Calculated properties

surface step CH3CH* + O* → CH3C* + OH* on the (111) face of iridium
functional: optB88-vdW//rev-vdW-DF2
remark: not checked against measurements
reaction energy (each species adsorbed separately): -0.66 eV

H3PO4-assisted hydrolysis of the Si–O bond in the SiO2 cluster model Si(OH)3-OSi(OH)F2 in aqueous solution, extra explicit waters: 3, etchant: 1 M, mechanism: associative
functional: ωB97M-V/C-PCM//B3LYP-D4
remark: this method missed its lab check
Gibbs energy of the reactant complex relative to the separated reactants (25 °C): -4.3 kJ/mol
Gibbs energy of the first intermediate relative to the separated reactants (adduct, 25 °C): 39.6 kJ/mol
Gibbs energy of the second intermediate relative to the separated reactants (adduct, 25 °C): 76.4 kJ/mol
Gibbs energy of the product complex relative to the separated reactants (25 °C): 16.9 kJ/mol

the reaction Ru(tmm)(CO)3* → Ru(CO)3* + tmm* on Ru(0001), tmm: trimethylenemethane
functional: harmonic transition-state theory on rev-vdW-DF2
remark: this method missed its lab check on barriers; DFT didn't follow the whole path
log10 of the forward rate constant in s⁻¹ (200 °C): 8.4
log10 of the forward rate constant in s⁻¹ (300 °C): 9.1
log10 of the forward rate constant in s⁻¹ (400 °C): 9.6
log10 of the backward rate constant in s⁻¹ (300 °C, per site at unit coverages): -0.4
log10 of the reaction probability per collision from the gas (300 °C): 0.0

non-crystalline In–Ga–Zn oxide with [In]:[Ga]:[Zn] = 5:1:6, O atom (neighbours Zn at 1.97 Å (which has 3 O), Zn at 1.99 Å (4 O), Zn at 2.00 Å (4 O), In at 2.33 Å (6 O); 2.31 Å from the defect) at an O vacancy (charge +1; the missing O was bonded to 4 Zn; nearest metals Zn at 1.8 Å, Zn at 1.8 Å, Zn at 1.9 Å, Zn at 2.1 Å and Ga at 3.4 Å)
functional: LAK on r²SCAN geometries
remark: not checked against measurements; a learned potential made the glass; it may ionize in a larger cell; this form is never the stable one in HSE06
isotropic ¹⁷O hyperfine coupling: -48.0 MHz
principal ¹⁷O hyperfine value (smallest in size): -40.6 MHz
principal ¹⁷O hyperfine value (middle in size): -41.0 MHz
principal ¹⁷O hyperfine value (largest in size): -62.4 MHz

non-crystalline In–Ga–Zn oxide with [In]:[Ga]:[Zn] = 1:3:2, O atom (bonded to 1 In and 2 Ga; 2.41 Å from the defect) at an O vacancy holding one H (charge +1; as H on metal; the missing O was bonded to 1 In, 1 Ga and 1 Zn; nearest metals Zn at 1.7 Å, Ga at 2.0 Å, In at 2.6 Å, Ga at 3.1 Å and Ga at 3.2 Å)
functional: LAK on r²SCAN geometries
remark: such values missed their lab check; a learned potential made the glass
quadrupole coupling C_Q of ¹⁷O: 4.95 MHz

gas-phase reaction Mo(NEt2)5 → MoH(NEt2)4 + EtN=CHMe
functional: ωB97M(2)//PBE0-D3(BJ)
remark: not checked against measurements
activation enthalpy at 298 K (one step): 164.9 kJ/mol

otherwise H-terminated Si(001)-(2×1) with rebonded SB steps, reaction SiH3CH3(g) → SiH2CH3* + H* (dissociative adsorption) at the two atoms of the upper terrace's last dimer (bare Si and bare Si), lateral cell area of 4.73 nm²
functional: transition-state theory on rev-vdW-DF2//r²SCAN+rVV10
remark: r2SCAN+rVV10 missed its lab check on barriers
log10 of the rate constant of crossing the barrier in s⁻¹ (from the adsorbed state, 800 °C): 10.9

fluorinated α-Al2O3(1-102), with 8.2 terminal F and 8.2 bridging F per nm², etch step *AlF3 + HF(g) → *AlF3-F + H (on 1 O) (HF splitting its H-F bond), 1.22 nm² slab model
functional: r²SCAN+rVV10
remark: the saddle covers only a later part of the step; the surface is metastable, as it has a lower form; charges from the smooth valence density
total Bader charge of the atoms that came from the gas (at the transition state): -0.07 e